First-principles data

- Ti₅Cr [#65]: r²SCAN+SOC orbital moments (spins along b, Cr) -0.017 μB, orbital moments (spins along a, Cr) -0.017 μB
- WCo₅ [#189]: r²SCAN+SOC orbital moments (spins along c, W) -0.001 μB, orbital moments (spins along a, W) 0.031 μB
- SrMn₂CrF₈ [#65]: r²SCAN+SOC orbital moments (spins along b, Mn) 0.002 μB, orbital moments (spins along c, Mn) 0.002 μB, orbital moments (spins along c, Cr) -0.011 μB
- Mg₃VI₈ [#166]: r²SCAN+SOC orbital moments (spins along [−0.42 0.42 1], V) 0.017 μB, orbital moments (spins along [110], V) 0.017 μB
- V₂MnAl [#71]: r²SCAN+SOC orbital moments (spins along b, Mn) 0.011 μB, orbital moments (spins along a, Mn) 0.010 μB
- Nb2Co3Ge [P63/mmc]: r²SCAN+SOC orbital moments (spins along a, Nb) 0.004 μB
- FePtAu2 [P4mm]: r²SCAN+SOC orbital moments (spins along c, Fe) 0.049 μB, orbital moments (spins along c, Pt) 0.062 μB, orbital moments (spins along a, Fe) 0.038 μB, orbital moments (spins along a, Pt) 0.083 μB
- MnAsSe [#31]: r²SCAN+SOC orbital moments (spins along b, Mn) 0.021 μB, orbital moments (spins along b, As) 0.010 μB, orbital moments (spins along c, Mn) 0.017 μB, orbital moments (spins along c, As) 0.006 μB